Calculated properties

According to PBEsol+U, VInF3 (vanadium indium fluoride) (Pm-3m) ((111) in-plane biaxial strain of -2%) has a mean atomic volume of 14 Å^3/atom.